DFT results

crystal & system & theory & remark & result \\
\hline
an isolated pair of neutral Be and Mg atoms & lowest electronic state found, spin-unrestricted & scalar-relativistic CCSD(T) & unlike r2SCAN's & net number of unpaired spins at a separation of 2 Å 0.00 \\
isolated Na⁰–Se⁰ atom pair & most stable electronic state found within the spin-unrestricted approach & scalar-relativistic r2SCAN & - & net number of unpaired spins at a separation of 0.5 Å 1; net number of unpaired spins at a separation of 0.6 Å 1; net number of unpaired spins at a separation of 0.7 Å 1; net number of unpaired spins at a separation of 0.8 Å 1; net number of unpaired spins at a separation of 0.9 Å 1; net number of unpaired spins at a separation of 1 Å 1 \\
an isolated pair of neutral N and Si atoms & lowest electronic state found, spin-unrestricted & scalar-relativistic MP2 & unlike r2SCAN's & net number of unpaired spins at a separation of 0.1 Å 1 \\
isolated K⁰–La⁰ atom pair & most stable electronic state found within the spin-unrestricted approach & scalar-relativistic ωB97M-V & unlike r2SCAN's & net number of unpaired spins at a separation of 0.35 Å 4; net number of unpaired spins at a separation of 0.4 Å 2; net number of unpaired spins at a separation of 1.4 Å 2; net number of unpaired spins at a separation of 1.5 Å 2 \\
isolated Mg⁰–As⁰ atom pair & most stable electronic state found within the spin-unrestricted approach & scalar-relativistic r2SCAN & - & net number of unpaired spins at a separation of 1.8 Å 1; net number of unpaired spins at a separation of 2 Å 1; net number of unpaired spins at a separation of 2.2 Å 1; net number of unpaired spins at a separation of 2.4 Å 3 \\
isolated Si⁰–Ta⁰ atom pair & most stable electronic state found within the spin-unrestricted approach & scalar-relativistic PBE0 & unlike r2SCAN's & net number of unpaired spins at a separation of 1.8 Å 1 \\
isolated Ni⁰–Lu⁰ atom pair & most stable electronic state found within the spin-unrestricted approach & scalar-relativistic r2SCAN & - & net number of unpaired spins at a separation of 0.7 Å 3; net number of unpaired spins at a separation of 0.8 Å 3; net number of unpaired spins at a separation of 0.9 Å 1; net number of unpaired spins at a separation of 1 Å 1; net number of unpaired spins at a separation of 1.1 Å 1; net number of unpaired spins at a separation of 1.2 Å 1 \\
isolated V⁰–Ir⁰ atom pair & most stable electronic state found within the spin-unrestricted approach & scalar-relativistic MP2 & unlike r2SCAN's & net number of unpaired spins at a separation of 0.35 Å 0.00 \\